Calculations on an isolated system of one neutral hydrogen atom and one neutral arsenic atom (lowest electronic state found, head-on collision, by centre-of-mass energy) with scalar-relativistic PBE0 (remark: not checked against measurements) yield a distance of closest approach (at 1000 eV) of 0.1667 Å and a distance of closest approach (at 3000 eV) of 0.0858 Å.
With optB88-vdW//rev-vdW-DF2, we obtain for the reaction Ir(Me-amd)(CO)* → Ir(Me-amd)* + CO* on Si-terminated IrSi(011) (axes b < a < c) (Me-amd: N,N'-dimethylacetamidinate) (remark: the same calculation in rev-vdW-DF2 missed its lab check) an activation barrier from the adsorbed reactant of 1.20 eV.
Calculations on the gas-phase reaction BH2(CF3) → BH + CHF3 with r²SCAN-D4//PBE0-D3(BJ) (remark: not checked against measurements; the program warned about an electronic state) yield a reaction enthalpy at 298 K of 355.4 kJ/mol.
Calculations on a Ga atom (bonded to 4 O; 3.69 Å from the defect) (the higher in coupling of 2 such) at an O vacancy holding two H (charge +2; as one H on metal and a hydroxyl; the missing O was bonded to 4 Ga; nearest metals Ga at 1.8 Å, Ga at 2.1 Å, Ga at 2.2 Å, Ga at 2.4 Å and Ga at 3.3 Å) in Ga2O3 (amorphous) with r²SCAN (remark: such values missed their lab check; a learned potential made the glass) yield a quadrupole coupling C_Q of ⁷¹Ga of -12.7 MHz and a field-gradient asymmetry η of 0.17.
Calculations on O2* dissociation to 2 O* on acac/Ru(0001) at 1.9 acac/nm² (1.59 nm² cell, acac: acetylacetonate) with harmonic transition-state theory on optB88-vdW//rev-vdW-DF2 (remark: the same calculation in rev-vdW-DF2 missed its lab check on clean surfaces' barriers; any barrier to entering the layer is left out; no saddle, as the path falls straight to the products) yield a log10 of the reaction probability per collision from the gas (300 °C, if the layer doesn't block it) of 0.0.
With HSE06 on r²SCAN geometries, we obtain for the 4H polytype of SiC (P6₃mc) with indium substituted for 2.78% of its carbon atoms (1.3×10²¹ dopants per cm³) (periodic array of neutral dopants, site beside 4 Si (hexagonal), at the undoped r2SCAN lattice, site symmetry 3m, no spin-orbit coupling) (remark: not checked against measurements; another form is close in energy, and other methods may prefer it) a dopant scattering potential for holes (rms matrix element times cell volume, between states 0.79 Å⁻¹ apart and 0.27 eV from the band edge) of 84 eV Å³.
Calculations on [Fe(C2H3N)(H2O)5]3+ (solvent: water) (octahedral, sextet, ligand bound by 1 N; ligand, in any protonation state: acetonitrile) with ωB97M-V/SMD//B3LYP-D4 with 12 explicit outer waters (remark: a structure keeps a stray imaginary mode) yield a total intrinsic atomic orbital charge on the outer waters of 0.92 e.
Calculations on the gas-phase dissociation Ru(allyl)I(CO)2⁺ → Ru(allyl)I(CO) + CO⁺ with ωB97M-V//ωB97X-D3(BJ) (remark: not checked against measurements) yield a dissociation energy at 0 K of 7.61 eV.
Calculations on an In atom (bonded to 7 O; to 6 O without the defect; 2.65 Å from the defect) at interstitial H (charge -1; as a hydroxyl; nearest metals Zn at 2.5 Å, Zn at 2.6 Å, In at 2.6 Å, In at 2.8 Å and Ga at 2.9 Å) in amorphous InGaZnO4 with LAK on r²SCAN geometries (remark: such values missed their lab check, which had only other elements; a learned potential made the glass; metals trap two of the electrons, and in HSE06 such forms are almost never as stable as charge +1; includes a lasting rearrangement of the glass) yield a quadrupole coupling C_Q of ¹¹⁵In of 102 MHz.
Calculations on an In atom (bonded to 5 O at 2.05 to 2.28 Å) in amorphous phase of In-Ga-Zn-O with 1:1:2 cation stoichiometry (defect-free, quenched sample 5) with LAK on r²SCAN geometries (remark: such values missed their lab check, which had only other elements; a learned potential made the glass) yield a quadrupole coupling C_Q of ¹¹⁵In of 300 MHz.
Calculations on B2 ZrZn with RPBE//rev-vdW-DF2 (remark: not checked against measurements) yield an energy of formation of -0.27 eV per atom.
With HSE06 on r²SCAN geometries, we obtain for an O atom (bonded to 1 In and 3 Zn at 2.00 to 2.08 Å) in amorphous indium-zinc oxide (1:1 In:Zn) (defect-free, quenched sample 4) (remark: such values missed their lab check; a learned potential made the glass) a quadrupole coupling C_Q of ¹⁷O of 3.58 MHz.
Calculations on polar orthorhombic HfO2 (space group 29) with a cation-site Si fraction of 6.25% ((111) film at +2% biaxial strain, one quasi-random Hf30Si2O64 cell, uniform polarization reversal through the tetragonal structure) with HSE06 on r²SCAN+rVV10 geometries (remark: not checked against measurements; the polar phase is strongly distorted; the path passes a structure below both polar states; the tetragonal structure is distorted) yield a switching barrier of 6.7 meV per formula unit.
Calculations on the band of the symmetric N-H stretch of NH2 bonded to Si (3 modes per cell) on amorphous Si3N4 with 4.3 NH2 and 4.3 NH per nm² (1.2 nm² cell) with rev-vdW-DF2 (remark: not checked against measurements; one small patch, and a learned potential made the glass) yield an infrared intensity (per cell, field normal to the surface) of 5.9 km/mol.
With r²SCAN+rVV10, we obtain for Sr-doped m-Hf0.5Zr0.5O2 (P21/c), 6.25 cat% Sr, with 3.12% compensating O vacancies (stress-free, one quasi-random Hf15Zr15Sr2O62 cell) (remark: not checked against measurements) a shortest edge of the pseudocubic cell of 5.113 Å, a middle edge of the pseudocubic cell of 5.244 Å and a longest edge of the pseudocubic cell of 5.288 Å.
With r²SCAN-D4//PBE0-D3(BJ), we obtain for gaseous MnF an energy of the broken-symmetry quintet relative to the septet of 78.7 kJ/mol.
Calculations on Mg_Co–V_Co in hcp cobalt metal (in the lowest form on its migration path) with RPBE yield a local moment on the solute of -0.1 μB and a change in the total moment from the defect of -3.6 μB.
With r²SCAN+rVV10, we obtain for Ge on Se's site in 2H-MoSe2 (P63/mmc) a Bader charge of the Ge atom (defect charge -1) of -0.09 e and a Bader charge of the Ge atom (defect charge -2) of -0.15 e.
With LC-ωPBE, we obtain for a Ga dangling bond back-bonded to three N atoms near the interface of SiO2 on the polar faces of Al0.25Ga0.75N (0.6 Å into the Al0.25Ga0.75N from interface 1, the metal face, (0001), of Al0.25Ga0.75N against SiO2, total charge 0, reaction: Ga• + H2O → Ga-OH + H) (remark: one path at one site in one model; the released atom ends up bonded, not free; an end point may not be fully relaxed; may include a change elsewhere in the stack; the end is hardly a minimum; more than one step, with one saddle converged; the products have a lower arrangement; no saddle lies above both ends; not checked against measurements) a reverse barrier of 0.00 eV.
Calculations on HfCl4 adsorbed on a full inhibitor layer of (dimethylamino)trimethylsilane (bound by SiMe3(NMe2) → SiC5H14N* + ½ H2; 2.0 per nm²) on bare W(110) (1.48 nm² cell) with r²SCAN+rVV10 (remark: not checked against measurements; it binds more strongly between the inhibitors) yield a molecular adsorption energy (negative if bound) of -0.39 eV.
Calculations on TiO2 in its rutile form ((001) film strained 50% of the way to the lattice of MoO2, space group I-4, the ideal rutile cell's axes a ≤ b) with LDA (remark: not checked against measurements) yield a lattice constant a of 4.683 Å, a lattice constant b of 4.683 Å, a lattice constant c of 2.875 Å and a volume per formula unit of 31.53 Å³.
Calculations on CH3CHCHC(ads) → CH3CCHC(ads) + H(ads) on CoSi(100) with mixed Co/Si termination with harmonic transition-state theory on r²SCAN+rVV10//rev-vdW-DF2 (remark: the same calculation in rev-vdW-DF2 missed its lab check on barriers; the slab's lower magnetic state isn't used) yield a log10 of the forward rate constant in s⁻¹ (200 °C) of 6.9, a log10 of the forward rate constant in s⁻¹ (300 °C) of 8.0, a log10 of the forward rate constant in s⁻¹ (400 °C) of 8.8 and a log10 of the backward rate constant in s⁻¹ (300 °C, per site at unit coverages) of 8.3.
Calculations on the gas-phase dissociative ionization e⁻ + AlHMeCl → AlHCl + CH3⁺ + 2 e⁻ with r²SCAN-D4//ωB97X-D3(BJ) (remark: not checked against measurements) yield a thermochemical threshold energy at 0 K of 13.40 eV.
Calculations on PH3 adsorbed on bare α-quartz SiO2(0001), closed by siloxane bridges (coverage 0.70 per nm², intact) with r²SCAN+rVV10 (remark: not checked against measurements) yield an adsorption energy (negative if bound) of -0.16 eV.
Calculations on the reaction O-H* + Hf(MeCp)2Me2 → O-Hf(MeCp)Me2* + MeCpH (Hf(MeCp)2Me2 = dimethylbis(methylcyclopentadienyl)hafnium) at a full inhibitor layer of aniline (bound by aniline + OH* → C6H6N* + H2O; 4.2 per nm²), less one molecule per cell, on amorphous HfO2 surface with an OH density of 6.7 nm⁻² (1.19 nm² cell, gas at 10 Pa) with transition-state theory on rev-vdW-DF2//r²SCAN+rVV10 (remark: not checked against measurements; a surface atom is drawn up, over an unknown barrier; an unconfirmed saddle; one patch of a glass that a learned potential made; with estimated vibrations) yield a log10 of the rate constant of the reaction from the adsorbed state in s⁻¹ (250 °C) of -15.8.
Calculations on HCN(ads) → CH(ads) + N(ads) on the Ir(111) surface with rev-vdW-DF2 yield a C-N distance in the transition state (breaking bond) of 1.71 Å, a magnitude of the transition state's imaginary frequency (rigid slab) of 484 cm-1, a net Bader charge on the adsorbate in the transition state of -0.80 e and a zero-point correction to the forward barrier of -0.06 eV.
With optB88-vdW//rev-vdW-DF2, we obtain for the reaction Mo(NH)F2* → Mo(NH)F* + F* on Mo/N-terminated β-Mo2N(001) (remark: this method puts whole depositions too far uphill) a reaction energy (each species adsorbed separately) of -0.10 eV.
With a collision-limit estimate on ωB97M(2)//PBE0-D3(BJ), we obtain for the gas-phase reaction CF2Cl2 → CF2Cl + Cl (remark: not checked against measurements) a log10 of an upper bound on the high-pressure rate constant in s⁻¹ (200 °C) of -19.8, a log10 of an upper bound on the high-pressure rate constant in s⁻¹ (300 °C) of -13.3 and a log10 of an upper bound on the high-pressure rate constant in s⁻¹ (400 °C) of -8.7.
With rev-vdW-DF2//r²SCAN+rVV10, we obtain for an inhibitor layer of butylsilane (bound by SiH3(nBu) → SiC4H11* + ½ H2) on clean TiN(100) surface (1.78 nm² cell) (remark: r2SCAN+rVV10 missed its lab check on layers' densities and losses; its electronic state is in doubt) a reaction energy per added molecule (from 2.2 to 3.4 per nm²) of -0.15 eV, a reaction energy per added molecule (from 3.4 to 3.9 per nm²) of -0.24 eV, a reaction energy per added molecule (from 3.9 to 4.5 per nm²) of -0.13 eV and a reaction energy per added molecule (from 4.5 to 5 per nm²) of -0.43 eV.
With HSE06+rVV10 on r²SCAN+rVV10 geometries, we obtain for individual Ni atom on a free-standing 1H-WS2 membrane with a single-atom W vacancy (where it lands, in a periodic sheet of 80 atoms) a highest filled level relative to the vacuum (on the atom's side) of -5.75 eV and a lowest empty level relative to the vacuum (on the atom's side) of -4.73 eV.
With r²SCAN ΔSCF on r²SCAN+rVV10 geometries, we obtain for a surface Mo atom (bonded to 10 Mo, and to Cl of the adsorbate; level with the adsorbate-free surface's top heavy atom; one of 8 alike) beside the adsorbed product of the step MoCl3* → MoCl2* + Cl* (earlier: MoCl5 dissociates at its bond to Cl, then the fragment gives Cl to the face) on bare (110)-oriented molybdenum surface (coverage 0.89 per nm²) (remark: its lab check passed, but had no case like this; the product may have lower forms) a core-level Mo 3d5/2 binding energy (from the Fermi level, calibrated to one measured line) of 227.75 eV, a core-level Mo 3d5/2 binding-energy shift (relative to the substrate's own line) of -0.15 eV, an initial-state part of the Mo 3d5/2 shift (relative to the substrate's own line) of 0.00 eV and a final-state (screening) part of the Mo 3d5/2 shift (relative to the substrate's own line) of -0.15 eV.
Calculations on the gas-phase reaction Zr(N(CH3)2)4 + HOSiH2OSiH2OH → Zr(OSiH2OSiH2OH)(N(CH3)2)3 + HN(CH3)2 (second reactant: a molecular model of a pair of neighbouring silanols; surface modeled: silica) with PW6B95-D3(BJ)//ωB97X-D3(BJ) (remark: not checked against measurements; a species has a lower, rearranged form) yield a reaction enthalpy at 298 K of -117.7 kJ/mol.